Simulation summary

| crystal | case | theory | remark | quadrupole coupling C_Q of ¹⁷O [MHz] |
|---|---|---|---|---|
| amorphous InGaZnO$_4$ | O atom (bonded to 1 In, 1 Ga and 1 Zn at 1.79 to 2.07 Å), defect-free, quenched sample 1 | HSE06 on r2SCAN geometries | such values missed their lab check; a learned potential made the glass | 5.49 |